DFT results

According to HSE06, C on Si's site next to a vacancy of N in β-Si3N4 in P63/m (charge -2, spin 1/2, on the N site with 3 Si at a mean 1.74 Å, about C1 symmetry, nucleus: Si with 4 N at 1.72 to 1.73 Å, 2.59 Å from the atom with the most spin) (remark: the isotropic part lacks core polarization) has an isotropic ²⁹Si hyperfine coupling a of -58.8 MHz and an axial ²⁹Si hyperfine coupling b (A∥ = a + 2b) of -3.64 MHz. According to DLPNO-CCSD(T)/CBS//B3LYP-D4 plus ωB97M-V/SMD solvation with no outer waters, the aqueous equilibrium [Cu(H2O)4]⁺ + C3H6NO2⁻ ⇌ [Cu(C3H6NO2)(H2O)] + 3 H2O (ligand, in any protonation state: L-alaninate) (remark: the same calculation in ωB97M-V/SMD missed its lab check; the method's mean absolute error on like measurements is 9.5 log units) has a log10 of the binding constant at 25 °C of 15.3. According to scalar-relativistic MP2, an isolated pair of neutral S and In atoms (lowest electronic state found, relative to the separate atoms) (remark: not checked against measurements) has an interaction energy (0.25 Å apart) of 8334.0 eV, an interaction energy (0.3 Å apart) of 5562.1 eV, an interaction energy (0.35 Å apart) of 3838.7 eV, an interaction energy (0.4 Å apart) of 2688.4 eV, an interaction energy (0.5 Å apart) of 1435.5 eV and an interaction energy (0.6 Å apart) of 842.8 eV. At the r²SCAN ΔSCF on HSE06 geometries level, an As atom (bonded to 2 Ga at 2.48 to 2.50 Å and 2 In at 2.62 to 2.63 Å; 9.7 Å into the In0.5Ga0.5As from the interface) in a stack of Al2O3 on As-terminated In0.5Ga0.5As(001) (remark: atoms' shifts narrowly missed their lab check; one small model of the interface; the alloy is an ordered stand-in) shows a core-level As 3d binding-energy shift (relative to the mean line inside the In0.5Ga0.5As) of 0.01 eV. At the HSE06 level, S in an interstitial position ($\mathrm{S_{i}}$) in quartz (silicon(IV) oxide) in #154 (most stable configuration on the diffusion path) (remark: a rival form or path lies close; not checked against measurements) shows a lowest principal value of the elastic dipole (positive if it expands the crystal) (charge -2, Fermi level at the valence band top) of 2.5 eV, a middle principal value of the elastic dipole (positive if it expands the crystal) (charge -2, Fermi level at the valence band top) of 7.0 eV and a highest principal value of the elastic dipole (positive if it expands the crystal) (charge -2, Fermi level at the valence band top) of 10.1 eV. According to r²SCAN-D4//ωB97X-D3(BJ), the gas-phase dissociative electron attachment e⁻ + WCl5 → WCl4 + Cl⁻ (remark: not checked against measurements) has a thermochemical threshold energy at 0 K of -0.65 eV. According to PBE0-D3(BJ)//ωB97X-D3(BJ), the gas-phase oxidative addition Rh(CH2CHCH2)(CO)2 + SiH2Cl2 → RhH(CH2CHCH2)(SiHCl2)(CO)2 (remark: the same calculation in ωB97M-V missed its lab check on activation energies; part of the path wasn't followed, so the barrier may be higher; a lower saddle may exist) has an activation enthalpy at 298 K (from separated reactants, singlet path) of -4.6 kJ/mol. At the r2SCAN level, cubic titanium(III) nitride in #225 (stretched along [100] with all other stress components relaxed to a constant 2 GPa hydrostatic tension, stress and strain in excess of their hydrostatic values) shows a true tensile stress (at 1% tensile strain) of 5.33 GPa, a true tensile stress (at 2.5% tensile strain) of 12.1 GPa, a true tensile stress (at 5% tensile strain) of 20.7 GPa and a true tensile stress (at 7.5% tensile strain) of 26.9 GPa. According to PBEsol, the Σ33 (225)[1-10] symmetric tilt grain boundary in CsCl-type NiAl (remark: not checked against measurements; a lower structure may exist; may depend on the cell's size) has a work of separation of 3.70 J/m². According to PBEsol on r²SCAN geometries, Co migration by the vacancy mechanism in TiC in Fm-3m (on Ti's site, paired with a vacancy of Ti) (remark: the same calculation in r2SCAN missed its lab check; an upper bound; a lower path may be missing) has an activation energy of diffusion at a fixed vacancy concentration of 4.89 eV. According to r2SCAN, an In atom (bonded to 6 O; 3.77 Å from the defect) at an O vacancy (charge 0; the missing O was bonded to 1 In and 3 Zn; nearest metals Zn at 1.7 Å, Zn at 1.8 Å, Zn at 2.1 Å, In at 2.2 Å and Zn at 2.9 Å) in a-InZnO (In:Zn = 1:5) (remark: not checked against measurements; a learned potential made the glass; it may ionize in a larger cell; with the core hole its sign may differ) has an initial-state In 1s binding-energy shift (relative to its element's mean in the defect-free film) of 0.08 eV and an initial-state In 1s binding-energy shift (relative to the same atom without the defect) of 0.07 eV. At the HSE06 level, O vacancy with added F near the amorphous SiO$_{2}$/amorphous InGaZnO$_{4}$ interface (model 2) (a-InGaZnO$_{4}$ side of interface 2, d = 0.5 Å) (remark: one site in one model; shallow levels aren't counted) shows a stable charge across the gap of amorphous InGaZnO4 of 1 e. According to LDA on r²SCAN+rVV10 geometries, Ti_Al at the 180° (11$\bar{2}$0) domain wall in wurtzite AlN (armchair inversion domain boundary, supercell charge +1, wall cross-section 107 Å² per defect, wall advancing without bending) (remark: not checked against measurements) has a barrier for the same area of wall without the defect of 1.946 eV. According to RPBE//rev-vdW-DF2, Si$_{2}$H$_{6}$ on Si-terminated C54 TiSi$_{2}$(111) with 8.8 preadsorbed Br atoms per nm² (slab cell with a surface area of 1.36 nm²) (remark: the same calculation in rev-vdW-DF2 missed its lab check on clean surfaces; the surface itself rearranges; the layer has a lower arrangement that the search missed; may include a further rebuilding of the surface; the layer is metastable) has an adsorption energy (negative if bound) of 0.16 eV. At the r²SCAN+rVV10 level, ZrO$_{2}$ (polar orthorhombic, No. 29) doped with Ta on 12.5% of cation sites and N on 6.25% of anion sites (no applied stress, Zr$_{28}$Ta$_{4}$O$_{60}$N$_{4}$ quasirandom supercell (one configuration), homogeneous reversal via polar-spacer layer interchange) (remark: not checked against measurements; the band's highest image may be no saddle; another path to the same state is lower) shows a switching barrier of 91.7 meV per formula unit. At the LAK on r²SCAN geometries level, an O atom (neighbours Ga at 1.86 Å (which has 3 O), Ga at 2.01 Å (5 O), In at 2.14 Å (6 O), Zn at 2.21 Å (5 O); 3.04 Å from the defect) at an O vacancy (charge +1; the missing O was bonded to 1 In, 2 Ga and 1 Zn; nearest metals Ga at 1.8 Å, In at 2.4 Å, Ga at 2.4 Å, Zn at 2.4 Å and Ga at 3.5 Å) in non-crystalline In–Ga–Zn oxide with [In]:[Ga]:[Zn] = 1:2:1 (remark: a learned potential made the glass; this form is never the stable one in HSE06) shows a net s spin on the atom (in its PAW sphere) of 0.005 electrons and a net p spin on the atom (in its PAW sphere) of 0.058 electrons. According to scalar-relativistic r²SCAN, a free pair of neutral magnesium and silicon atoms (lowest-energy state found, μ > 0 for Si(δ+) polarity) has a dipole moment (0.35 Å apart) of 0.88 D, a dipole moment (0.4 Å apart) of 0.29 D, a dipole moment (0.45 Å apart) of 0.09 D, a dipole moment (0.5 Å apart) of 0.37 D, a dipole moment (0.6 Å apart) of -1.92 D and a dipole moment (0.7 Å apart) of -2.36 D. According to rev-vdW-DF2, MoOCl(ads) → MoO(ads) + Cl(ads) on the Mo(321) surface (remark: this method puts whole depositions too far uphill) has a reaction energy (each species adsorbed separately) of -0.42 eV. According to ωB97X-D3(BJ), gaseous W(CO)4(NCMe) (name: (acetonitrile)tetracarbonyltungsten) has a zero-point energy of 2.196 eV. According to r²SCAN-D4/SMD//B3LYP-D4, the breaking of the silicon–oxygen bond of SiF$_{3}$–OB(OH)$_{2}$, a molecular model of borosilicate glass, by solvent water with the aid of H$_{3}$PO$_{4}$ (explicit solvation by 3 further H2O, 1 mol dm⁻³ etchant, by an associative mechanism) (remark: this method missed its lab check; the change with temperature is unreliable) has a log10 of the Eyring rate per bond in s⁻¹ (80 °C, 1 mol/L of etchant) of 6.0 and a log10 of the Eyring rate per bond in s⁻¹ (160 °C, 1 mol/L of etchant) of 5.2. According to r²SCAN on r²SCAN+rVV10 geometries, a Pt atom (bonded to 4 C, and to Si of the surface) of intact adsorbed Pt(MeCp)Me3 on pristine p(2×2)-reconstructed Si(100) with buckled dimers (coverage = 0.85/nm2) (remark: partly dissociated, with a bond stretched by over 18%; at best metastable, as a reacted form is lower) has a Bader charge of Pt (ground state) of 0.22 e. At the DD-r²SCAN level, Cu substituting for Ga ($\mathrm{Cu_{Ga}}$) in gallium mononitride (total spin moment of 1 μB in the -1 charge state and 0 μB in the -2 charge state) (remark: such values missed their lab check) shows a relaxation energy (charge -1, from the geometry of charge -2) of 0.51 eV, a Huang Rhys factor (charge -1, from the geometry of charge -2) of 8.3, an effective phonon energy (charge -1, along the -1/-2 configuration coordinate) of 55 meV, a relaxation energy (charge -2, from the geometry of charge -1) of 0.48 eV, a Huang Rhys factor (charge -2, from the geometry of charge -1) of 8.2 and an effective phonon energy (charge -2, along the -1/-2 configuration coordinate) of 51 meV. According to ωB97M-V without VV10//ωB97X-D3(BJ), gaseous BH2(OH2) (name: aquadihydridoboron) (remark: not checked against measurements) has a mean static electronic polarizability of 5.61 Å³. At the HSE06 level, Na on C's site in 3C-SiC in F-43m shows a distance from the Na atom to its nearest neighbour, Si (charge 0) of 2.35 Å and a displacement of the Na atom from the lattice site (charge 0) of 0.95 Å.